DFT results

Task: estimate the r²SCAN result for Ti$_{2}$W$_{2}$N$_{5}$ [P$\bar{3}$m1].
Answer: volume per atom 10.4 Å^3/atom